Calculated properties

[GGA-PBEsol] yttrium-doped tetragonal ZrO₂ (space group P42/nmc) with Y on 12.5% of its cation sites and compensating vacancies on 3.12% of its O sites, polar-phase (111) in-plane lattice, ε_∥ = +2%, this phase in its lowest-energy epitaxial orientation, single quasirandom Zr₂₈Y₄O₆₂ supercell (remark: the same calculation in r2SCAN+rVV10 missed its lab check; the tetragonal cell is distorted, and is tetragonal only on average; linear only in small fields): mean strain-clamped static permittivity, electronic plus ionic = 43.4, static permittivity normal to the film at fixed strain, with its fourfold axis at about 55° to the film's normal = 28.6, minimum principal static dielectric constant (clamped, constant strain) = 28.1, second-largest principal static permittivity at constant strain = 43.0, highest principal static k value at fixed strain = 59.2
[r2SCAN+rVV10] P42/nmc tetragonal HfO₂ containing 3.12% tin on the metal sites, σ = 0, single SQS configuration, Hf₃₁SnO₆₄ (remark: this method missed its lab check; functionals disagree widely): mean strain-clamped static permittivity, electronic plus ionic = 88.2, minimum principal static dielectric constant (clamped, constant strain) = 17.0, second-largest principal static permittivity at constant strain = 110.8, highest principal static k value at fixed strain = 136.8